DFT results

compound & system & method & remark & result \\
\hline
reaction RhCp(CO)2* → Rh(cyclo[CCHCHCHCH])(CO)2* + H* on Rh(111) precovered with 1.9 (Cp) per nm² & cell cross-section 1.57 nm^2 & optB88-vdW//rev-vdW-DF2 & the same calculation in rev-vdW-DF2 missed its lab check on clean surfaces' barriers & forward activation barrier from the adsorbed reactant 0.80 eV; saddle-point energy with respect to the gaseous reactant -2.43 eV; coverage-induced shift of the transition-state energy from its clean-surface value, both relative to the gas phase -0.01 eV \\
the reaction H2* → 2 H* on Ru(0001) precovered with 11.8 O per nm² & 1.02 nm² cell & r²SCAN+rVV10//rev-vdW-DF2 & the same calculation in rev-vdW-DF2 missed its lab check on clean surfaces' barriers; a stray imaginary mode, so a lower structure may lie near & forward activation barrier from the adsorbed reactant 0.09 eV \\
surface reaction SiHOH_ads → OH_ads + SiH_ads over Mo(321) & - & r²SCAN+rVV10//rev-vdW-DF2 & the same calculation in rev-vdW-DF2 missed its lab check; further bonds break past the saddle & forward activation barrier from the adsorbed reactant 0.29 eV \\
SiHBr₂* → SiBr₂* + H* on the Si-terminated tetragonal MoSi₂(112) surface & - & RPBE//rev-vdW-DF2 & - & forward activation barrier from the adsorbed reactant 0.61 eV \\
CHNH₂(ads) → CHNH(ads) + H(ads) on the Ir(111) surface & - & rev-vdW-DF2 & this method missed its lab check & forward activation barrier from the adsorbed reactant 1.14 eV \\
CC(O)CC(CF₂)O* → CCCC(CF₂)O* + O* on the Al-terminated θ-CuAl₂(001) surface & - & optB88-vdW//rev-vdW-DF2 & the same calculation in rev-vdW-DF2 missed its lab check; the surface itself rearranges; only an estimate, as no saddle converged & forward activation barrier from the adsorbed reactant 0.42 eV \\
CH₂OH* → CH₂* + OH* on the Ni/Si-terminated NiSi(010) surface (b < a < c) & - & r²SCAN+rVV10//rev-vdW-DF2 & the same calculation in rev-vdW-DF2 missed its lab check & forward activation barrier from the adsorbed reactant 0.50 eV \\
SiH₃OH_ads → SiH₂OH_ads + H_ads on silicon-terminated Mo₅Si₃(110) & - & r²SCAN+rVV10//rev-vdW-DF2 & the same calculation in rev-vdW-DF2 missed its lab check; only an estimate, as no saddle converged & forward activation barrier from the adsorbed reactant 0.36 eV; saddle-point energy with respect to the gaseous reactant -1.16 eV \\